| Compound | Symmetry | System | Theory | Remark | Result |
|---|---|---|---|---|---|
| Ti3VO8 | C2/m | +5.4% shear strain between [010] and [100] | SevenNet-l3i5 (machine-learned potential) | - | strain energy per atom 8.509 meV atom⁻¹; shear stress 4.770 GPa |
| ordered WVSe1.5Te2.5 | P3m1 | AFM stacking of FM (0001) layers | rev-vdW-DF2 | - | total magnetic moment per atom 0.0 μB per atom |
| antifluorite rubidium sulfide | Fm-3m | (001) in-plane biaxial strain of -3% | DFT-r2SCAN | without LO-TO splitting | highest optical phonon frequency at Γ 162 cm-1 |
| GaTlCs2Cl6 | Fm-3m | - | LDA (VWN) | - | calculated band gap 2.0 eV |
| Ge2As2Te5 | P-3m1 | -3% biaxial strain in the (0001) plane | DFT (LDA) | - | strain energy per atom 15.06 meV atom⁻¹; average in-plane stress (tensile positive) -2.616 GPa |
| NiPdCo2Ge4 | Pm | +1% strain applied along the [010] axis | DFT-PBE | - | calculated band gap 0.0 eV |
| Sn2Ge3Pb3 | P3m1 | - | DFT-PBE | - | calculated band gap 0.0 eV |
| ZrSiTe | P4/nmm | +0.5% biaxial strain in the (100) plane | PBE+D3(BJ) | - | strain energy per atom 0.536 meV atom⁻¹; average in-plane stress (tensile positive) 0.854 GPa |
| C15 NbCo2 | Fd-3m | - | DFT-PBE | - | DOS within ~0.2 eV of E_F 1.637 states/eV per atom |
| Zr3SrBa2O9 | Cmmm | - | HSEsol | - | calculated lowest direct bandgap 4.933 eV |
| Al4NiPt2Co | Amm2 | - | PET-OMat-S (machine-learned potential) | - | volume per atom 13 Å³/atom |
| CrF2 (chromium(II) fluoride) | P2_1/c | - | PBEsol+U | doubtful | electron band mass 2.68 m_e |